First-principles data

Calculations on TaTiSi3C5 [Cm, monoclinic] (+2% uniaxial strain along [001], other dimensions held) with GGA-PBEsol yield a density of electronic states g(E) within roughly 0.2 eV on either side of the Fermi level of 0.179 states/eV per atom, an energy relative to the unstrained structure of 5.290 meV atom⁻¹ and an applied uniaxial stress (σ > 0 for tension) of 7.651 GPa.

Calculations on AuIn3Bi3 [I4mm] with r2SCAN meta-GGA (remark: doubtful) yield a density of electronic states g(E) within roughly 0.2 eV on either side of the Fermi level of 0.427 states/eV per atom.

Calculations on LaLuAsBi [R3m] (on the lattice of LaLuSbBi) with rSCAN yield a density of electronic states g(E) within roughly 0.2 eV on either side of the Fermi level of 0.101 states/eV per atom.

With r2SCAN meta-GGA, we obtain for GeSi7 [R-3m, rhombohedral] (+0.8% biaxial strain in the (0001) plane) a density of electronic states g(E) within roughly 0.2 eV on either side of the Fermi level of 0.418 states/eV per atom, an energy relative to the unstrained structure of 1.427 meV atom⁻¹ and a mean biaxial stress (tension positive) of 1.363 GPa.

With WC, we obtain for Cu2Pt [P-3m1, trigonal] a density of electronic states g(E) within roughly 0.2 eV on either side of the Fermi level of 0.345 states/eV per atom and an average vF of 8.461 10⁵ m/s.

Calculations on HfCrCN [P3m1] with r2SCAN meta-GGA (remark: not the ground state) yield a density of electronic states g(E) within roughly 0.2 eV on either side of the Fermi level of 0.262 states/eV per atom, a spin polarization around the Fermi energy of -7.38 % and a highest spin magnetic moment among all atomic sites of 2.621 Bohr magnetons.

Calculations on RuW3C2N2 [P3m1] with r2SCAN meta-GGA yield a density of electronic states g(E) within roughly 0.2 eV on either side of the Fermi level of 0.464 states/eV per atom.

Calculations on SnCd2S2Se [I4mm, tetragonal] (+1.5% biaxial strain in the (110) plane, other dimensions held) with HSE06 hybrid DFT yield a density of electronic states g(E) within roughly 0.2 eV on either side of the Fermi level of 0.083 states/eV per atom.

With r2SCAN meta-GGA, we obtain for Pt2AuSn4 [R-3m, rhombohedral] a density of electronic states g(E) within roughly 0.2 eV on either side of the Fermi level of 0.306 states/eV per atom.

Calculations on GdMnRuGe2 [I-4m2, tetragonal] (+1% biaxial strain in the (001) plane) with r2SCAN meta-GGA yield a density of electronic states g(E) within roughly 0.2 eV on either side of the Fermi level of 0.280 states/eV per atom, a spin polarization around the Fermi energy of -36.64 % and a highest spin magnetic moment among all atomic sites of 6.886 Bohr magnetons.

Calculations on MoTaSnS6 [Cm, monoclinic] with r²SCAN+SOC yield a density of electronic states g(E) within roughly 0.2 eV on either side of the Fermi level of 0.342 states/eV per atom.

Calculations on MnPdS2 [R-3m] with r2SCAN meta-GGA (remark: doubtful: it relaxed to a cell whose proportions differ from the given one's by over 8%) yield a density of electronic states g(E) within roughly 0.2 eV on either side of the Fermi level of 0.399 states/eV per atom, an average vF of 3.414 10⁵ m/s, a spin polarization around the Fermi energy of 26.40 % and a highest spin magnetic moment among all atomic sites of 3.375 Bohr magnetons.

With DFT-LDA, we obtain for Co3Pb [Cmcm, orthorhombic] a density of electronic states g(E) within roughly 0.2 eV on either side of the Fermi level of 1.028 states/eV per atom, a spin polarization around the Fermi energy of -40.00 % and a highest spin magnetic moment among all atomic sites of 1.624 Bohr magnetons.

With HSE06 hybrid DFT, we obtain for SbB2NAs2 [Imm2, orthorhombic] a density of electronic states g(E) within roughly 0.2 eV on either side of the Fermi level of 0.163 states/eV per atom.

Calculations on SrLaRu2Pb2 [P4mm, tetragonal] (on the lattice of SrLaRu2Ge2) with GGA-PBEsol yield a density of electronic states g(E) within roughly 0.2 eV on either side of the Fermi level of 0.946 states/eV per atom.

Calculations on CaCoAs2 [P4/nmm, tetragonal] (at 6 GPa) with HSE06 hybrid DFT yield a density of electronic states g(E) within roughly 0.2 eV on either side of the Fermi level of 0.306 states/eV per atom.